crystal  case  theory  remark  result
bare Ru(0001) slab  reaction Ru(tmm)(CO)3 → C7H5O3Ru* + H* (by C-H scission; Ru(tmm)(CO)3 = tricarbonyl(trimethylenemethane)ruthenium) at a full inhibitor layer of isopropanol (bound by iPrOH → C3H7O* + ½ H2; 3.8 per nm²), 1.57 nm² surface unit cell  rev-vdW-DF2//r2SCAN+rVV10  not checked against measurements  apparent activation energy relative to the separated reactants 0.72 eV; E$_{a}$ from the adsorbed state 1.08 eV; shift of the transition-state energy by the inhibitor, inhibited less uninhibited surface, each at its best site 3.75 eV; energy of the adsorbed products relative to the separated reactants -0.01 eV
amorphous Al2O3 with 7.2 OH per nm²  reaction Mo(CO)6 → Mo(CO)5* + CO at a full inhibitor layer of bis(dimethylamino)dimethylsilane (bound by SiMe2(NMe2)2 + H* → SiC4H12N* + C2H7N; 1.8 per nm²), 1.11 nm² cell  rev-vdW-DF2//r2SCAN+rVV10  not checked against measurements; one patch of a glass that a learned potential made; the slab has a lower form  apparent activation energy relative to the separated reactants 1.19 eV; E$_{a}$ from the adsorbed state 1.62 eV; energy of the adsorbed products relative to the separated reactants 0.63 eV; reaction energy between isolated reactants and isolated products 0.84 eV
bare Cu(111) slab  reaction Ru(EtCp)2 → C14H17Ru* + H* (by C-H scission; Ru(EtCp)2 = bis(ethylcyclopentadienyl)ruthenium) at a full inhibitor layer of hexanethiol (bound by HexSH → C6H13S* + ½ H2; 6.1 per nm²), less one molecule per cell,, 1.48 nm² surface unit cell  optB88-vdW//r2SCAN+rVV10  not checked against measurements; a higher saddle may lie on the way; an unconfirmed saddle; the inhibitors move aside, over an unknown barrier  apparent activation energy relative to the separated reactants 2.30 eV; E$_{a}$ from the adsorbed state 3.16 eV; shift of the transition-state energy by the inhibitor, inhibited less uninhibited surface, each at its best site 2.13 eV
a-SiO$_{2}$ with a surface OH coverage of 4.1 per nm²  reaction O-H* + Ru(acac)2(CO)2 → O-Ru(acac)(CO)2* + Hacac (Ru(acac)2(CO)2 = bis(acetylacetonato)dicarbonylruthenium) at a full inhibitor layer of (dimethylamino)trimethylsilane (bound by SiMe3(NMe2) + H* → SiC3H9* + C2H7N; 2.8 per nm²), less one molecule per cell,, 1.45 nm² surface unit cell  rev-vdW-DF2//r2SCAN+rVV10  not checked against measurements; one patch of a glass that a learned potential made; the slab has a lower form; the top may be a constrained point on the way into the layer  apparent activation energy relative to the separated reactants 1.03 eV; shift of the transition-state energy by the inhibitor, inhibited less uninhibited surface, each at its best site 1.17 eV
amorphous Si3N4 with 4.3 NH2 and 4.3 NH per nm²  reaction N-H* + HfCp(NMe2)3 → N-Hf(C5H5)(NMe2)2* + HNMe2 (HfCp(NMe2)3 = (cyclopentadienyl)tris(dimethylamido)hafnium) at a full inhibitor layer of 1,2,4-triazole (bound by triazole + NH2* → C2H2N3* + NH3; 3.4 per nm²), less one molecule per cell,, 1.16 nm² cell  ωB97M-V//r2SCAN+rVV10  not checked against measurements; a lower path may exist; an unconfirmed saddle; its edge-sharing tetrahedra may be unusually reactive; one patch of a glass that a learned potential made; the slab has a lower form  apparent activation energy relative to the separated reactants -0.03 eV; E$_{a}$ from the adsorbed state 1.28 eV; shift of the transition-state energy by the inhibitor, inhibited less uninhibited surface, each at its best site 0.51 eV
hydroxylated m-ZrO$_{2}$($\bar{1}$11) with 4.5 bridging OH/nm²  reaction OH* + aniline → NHPh* + H2O, 1.33 nm² surface unit cell  ωB97M-V//r2SCAN+rVV10  r2SCAN+rVV10 missed its lab check on barriers  apparent activation energy relative to the separated reactants -1.17 eV
a-HfO$_{2}$ with a surface OH coverage of 6.7 per nm²  reaction O-H* + Hf(MeCp)2Me2 → O-Hf(MeCp)2Me* + CH4 (Hf(MeCp)2Me2 = dimethylbis(methylcyclopentadienyl)hafnium) at a full inhibitor layer of (dimethylamino)trimethylsilane (bound by SiMe3(NMe2) + H* → SiC3H9* + C2H7N; 2.5 per nm²), less one molecule per cell,, 1.19 nm² surface unit cell  rev-vdW-DF2//r2SCAN+rVV10  not checked against measurements; one patch of a glass that a learned potential made  apparent activation energy relative to the separated reactants 0.60 eV; E$_{a}$ from the adsorbed state 1.49 eV; shift of the transition-state energy by the inhibitor, inhibited less uninhibited surface, each at its best site 0.88 eV
bare C54-TiSi2(001)  reaction Ru(tmm)(CO)3 → Ru(tmm)(CO)2* + CO* (Ru(tmm)(CO)3 = tricarbonyl(trimethylenemethane)ruthenium) at a full inhibitor layer of pyridine (bound by pyridine → C5H4N* + H*; 3.8 per nm²), 1.57 nm² cell  rev-vdW-DF2//r2SCAN+rVV10  not checked against measurements; from a constrained structure, not a true saddle; the slab has a lower form; the top may be a constrained point on the way into the layer  apparent activation energy relative to the separated reactants 1.92 eV; shift of the transition-state energy by the inhibitor, inhibited less uninhibited surface, each at its best site 4.18 eV
bare TiN(100) surface  reaction Ru(tmm)(CO)3 → Ru(tmm)(CO)2* + CO* (Ru(tmm)(CO)3 = tricarbonyl(trimethylenemethane)ruthenium) at a full inhibitor layer of butyltrihydroxysilane (bound by Si(nBu)(OH)3 → SiC4H11O3* + ½ H2; 5.6 per nm²), 1.78 nm² surface unit cell  optB88-vdW//r2SCAN+rVV10  not checked against measurements; a surface atom is drawn up, over an unknown barrier; from a constrained structure, not a true saddle  apparent activation energy relative to the separated reactants 9.60 eV; shift of the transition-state energy by the inhibitor, inhibited less uninhibited surface, each at its best site 10.17 eV
bare W(110) slab  reaction [C4H10O3P]H* + HfI4 → [C4H10O3P]HfI3* + HI at a full inhibitor layer of butylphosphonic acid (bound by BuPO3H2 → PC4H10O3* + ½ H2; 5.4 per nm²), 1.48 nm² surface unit cell  r2SCAN+rVV10  not checked against measurements; from a constrained structure, not a true saddle  apparent activation energy relative to the separated reactants 3.77 eV; E$_{a}$ from the adsorbed state 4.38 eV
clean Si(001)-(2×1) with one subsurface Ga atom just below the reaction site  reaction AsH3(g) → AsH2* + H* (dissociative adsorption) at the two atoms of one dimer (bare Si and bare Si), surface cell area 2.36 nm²  RPBE//r2SCAN+rVV10  r2SCAN+rVV10 missed its lab check on barriers  TS energy vs. separated reactants 0.12 eV; reverse barrier 1.96 eV
a-TiO$_{2}$ with a surface OH coverage of 4.1 per nm²  reaction Ru(tmm)(CO)3 → Ru(tmm)(CO)2* + CO (Ru(tmm)(CO)3 = tricarbonyl(trimethylenemethane)ruthenium) at a full inhibitor layer of acetylacetone (enol) (bound by Hacac + OH* → C5H7O2* + H2O; 2.0 per nm²), 1.46 nm² surface unit cell  ωB97M-V//r2SCAN+rVV10  not checked against measurements; an unconfirmed saddle; one patch of a glass that a learned potential made  apparent activation energy relative to the separated reactants 1.09 eV; E$_{a}$ from the adsorbed state 1.97 eV
Si$_{4}$O$_{5}$N$_{2}$ in the amorphous state  reaction Si-N + H2O → Si-OH + H-N of one molecule with one Si-N bond, at one 1.84 Å bond picked for a low transition state and for a low product, with the attacked Si bonded to 3 O and 1 N, and the leaving N to 3 Si at angles of 110° and 142° to the bond  r2SCAN+rVV10  barely checked against measurements; a learned potential made the glass; probably about 0.2 eV too low, to judge by coupled cluster on molecules  E$_{TS}$ (vs. free gas + empty glass) 0.01 eV; E$_{a}$ (from the molecule's lowest state next to the bond) 0.26 eV
amorphous WO$_{3}$, OH coverage 4.1 nm⁻² (native WOx model)  reaction O-[C3H9Si]* + HfCl4 → O-HfCl3* + [C3H9Si]Cl at a full inhibitor layer of (dimethylamino)trimethylsilane (bound by SiMe3(NMe2) + H* → SiC3H9* + C2H7N; 2.7 per nm²), less one molecule per cell,, 1.46 nm² surface unit cell  ωB97M-V//r2SCAN+rVV10  not checked against measurements; one patch of a glass that a learned potential made  apparent activation energy relative to the separated reactants 0.84 eV; E$_{a}$ from the adsorbed state 2.12 eV; energy of the adsorbed products relative to the separated reactants -0.88 eV; reaction energy between isolated reactants and isolated products -0.20 eV